Calculated properties

We ran BEEF-vdW on a neutral H_{i} center in Sr4Zn3Si (Pmm2, orthorhombic) (vs. pure elements, 32 atoms/cell) (remark: doubtful: it includes the strain energy of another functional's geometry) and found that its defect formation energy is -0.52 eV. We ran MACE-MPA-0 (machine-learned potential) on a neutral Cu vacancy (6-fold site) in MgCu2O4 (Imma) (28-atom cell, from the pure elements) (remark: doubtful: it relaxed to a cell whose proportions differ from the given one's by over 8%) and found that its defect formation energy is 3.97 eV. When a neutral As vacancy in zinc-blende AlAs (F-43m) (54-atom cell, As-rich) is calculated with PBEsol (remark: doubtful), the defect formation energy is 3.76 eV. We ran r²SCAN+SOC on a neutral V_{Pt} center (site 2 of 5) in Mg3Pt12Ag (P4/mmm, tetragonal) (vs. pure elements, 32 atoms/cell) (remark: doubtful: it includes the strain energy of another functional's geometry) and found that its defect formation energy is 1.20 eV. We ran PBEsol on a neutral Vac_{Ir} center (next to 10 Ir and 2 V) in VIr8 (I4/mmm, tetragonal) (V-rich environment, 27 atoms per supercell) and found that its defect formation energy is 2.44 eV. When a neutral V_{Au} center in AuAg3 (C2/m, monoclinic) (Ag-rich environment, 36 atoms per supercell) is calculated with r²SCAN+SOC (remark: doubtful: it includes the strain energy of another functional's geometry), the defect formation energy is 0.83 eV. When a neutral V_{Ag} center in Mg9AgIn2 (P4/mmm, tetragonal) (vs. pure elements, 48 atoms/cell) is calculated with PBEsol, the defect formation energy is 1.23 eV. We ran BEEF-vdW on a neutral Ga_{Sn} center in La5Ga2Sn (I4/mcm, tetragonal) (vs. pure elements, 32 atoms/cell) (remark: doubtful: it includes the strain energy of another functional's geometry) and found that its defect formation energy is 0.80 eV. When a neutral In_{Pd} center in CaPd2In7 (I4/mmm, tetragonal) (vs. pure elements, 30 atoms/cell) is calculated with TM (remark: doubtful: it includes the strain energy of another functional's geometry), the defect formation energy is 1.56 eV. We ran r²SCAN on a neutral V_{S} center (site 1 of 3) in Mg2Zn3S5 (I-4m2, tetragonal) (vs. pure elements, 50 atoms/cell) and found that its defect formation energy is 4.34 eV. We ran PET-MAD-S 1.6 (machine-learned potential) on a neutral Pd_{Sn} center (site 5 of 5) in PdAu2Cu4Sn5 (P3m1, trigonal) (vs. pure elements, 36 atoms/cell) and found that its defect formation energy is 0.38 eV. When a neutral V_{N} center (site 2 of 2) in YHf5N6 (C2/m, monoclinic) (vs. pure elements, 36 atoms/cell) is calculated with r²SCAN (remark: doubtful), the defect formation energy is 3.71 eV. When a neutral V_{Ta} center in TaPt (P4/nmm, tetragonal) (Pt-rich environment, 32 atoms per supercell) is calculated with TM (remark: doubtful: it includes the strain energy of another functional's geometry), the defect formation energy is 2.98 eV. When a neutral S_{i} center in 2H-CrS2 (Cr-rich environment, 24 atoms per supercell) is calculated with r²SCAN+rVV10, the defect formation energy is 2.89 eV. We ran r²SCAN on a neutral Mg vacancy in MgV2O6 (C2/m) (54-atom cell, from the pure elements) and found that its defect formation energy is 10.24 eV. We ran PBEsol on a neutral Sn_{Zr} center (6-fold site) in Zr10NiSnSb4 (C2, monoclinic) (vs. pure elements, 32 atoms/cell) and found that its defect formation energy is 1.43 eV.